DFT results

compound	space group	theory	Drude plasma energy ħω_p [eV]
Ta5S2	I4/mmm	r²SCAN, from the optical spectrum	3.82
SrCuGe3	I4mm	r²SCAN, from the optical spectrum	5.29